Simulation summary

formula  case  functional  remark  log10 of the W(110)/Si3N4 uptake rate ratio at 150 °C  log10 of the W(110)/Si3N4 uptake rate ratio at 250 °C  log10 of the W(110)/Si3N4 uptake rate ratio at 350 °C
bare W(110) versus amorphous Si3N4 with 4.3 NH2 and 4.3 NH per nm²  initial uptake of (diisopropylamino)silane after the inhibitor aniline (100 Pa; a full layer wherever it stays), precursor at 10 Pa  transition-state theory on r2SCAN+rVV10 (no better than guessing on published processes)  this method missed its lab check on sticking probabilities; first steps on ideal surfaces, not a film's selectivity; one patch of a glass that a learned potential made; the slab has a lower form; this approach missed its lab check on selectivity; uptake on Si3N4 may be too low; uptake on W(110) may be too high  12.6  11.4  10.6